| crystal | space group | theory | compression modulus [GPa] |
|---|---|---|---|
| Cu16Ga4Gd3Sc | No. 215 | PET-OMat-S (machine-learned potential) | 103 |
| CoNi3Cu4 | R3m | EAM (force field) | 141 |